formula & symmetry & case & theory & remark & result \\
\hline
Li2AgSn2 & I41/amd & electrons & r²SCAN + spin-orbit coupling & The undoped crystal's own electrons and holes change the coefficient by 10 μV/K or more up to 10²¹ per cm³ at 300 K, up to 10²¹ at 600 K and up to 10²¹ at 900 K, and the second set's often at heavier doping and lower temperature too. Those values, of which some even have their sign reversed, hang on the overlap, and on giving electrons and holes the same relaxation time. r2SCAN can close a real gap & Seebeck coefficient at 300 K (doping 1e+18 per cm³) 6 μV/K; Seebeck coefficient at 300 K (doping 1e+19 per cm³) 6 μV/K \\
LiHC$_2$O$_2$ & P$\bar{1}$, triclinic & free holes & HSE06 + spin-orbit coupling & - & Seebeck coefficient at 300 K (doping 1e+18 per cm³) 726 μV/K; Seebeck coefficient at 300 K (doping 1e+19 per cm³) 527 μV/K; Seebeck coefficient at 300 K (doping 1e+20 per cm³) 329 μV/K; Seebeck coefficient at 300 K (doping 1e+21 per cm³) 129 μV/K \\
YAs$_3$O$_9$ & Cc, monoclinic & free carriers (electrons) & HSE06 + spin-orbit coupling & - & Seebeck coefficient at 300 K (doping 1e+21 per cm³) -19 μV/K \\